amorphous In-Ga-Zn oxide (In:Ga:Zn = 3:1:1), In atom (bonded to 5 O at 2.05 to 2.41 Å), defect-free, quenched sample 8; LAK on r2SCAN geometries (remark: such values missed their lab check, which had only other elements; a learned potential made the glass); quadrupole coupling C_Q of ¹¹⁵In 128 MHz